First-principles data

Ca single atom + V_S(top) in free-standing 1T-HfS<sub>2</sub> monolayer, at the transition state for passing through; r²SCAN+rVV10; z coordinate relative to the sheet's mid-plane: -1.86 Å; Q<sub>B</sub>(Ca): 1.51 e; nearest-neighbor Ca–S distance: 2.57 Å; nearest-neighbor Ca–Hf distance: 3.25 Å; deformation energy of the sheet: 4.98 eV
Pb single atom + V_Se(top) in free-standing 1T-HfSe<sub>2</sub> monolayer, at the transition state for passing through; r²SCAN+rVV10; z coordinate relative to the sheet's mid-plane: -1.13 Å; Q<sub>B</sub>(Pb): 0.03 e; nearest-neighbor Pb–Se distance: 2.58 Å; nearest-neighbor Pb–Hf distance: 2.74 Å; deformation energy of the sheet: 3.71 eV